Computed values

Calculations on Na<sub>2</sub>CaPbCl<sub>6</sub> (sodium calcium lead chloride) in #146 with r2SCAN+rVV10 shifted to the HSE06 gap yield a refractive index perpendicular to the c axis at 589 nm of 1.80 and a refractive index along the c axis at 589 nm of 1.79.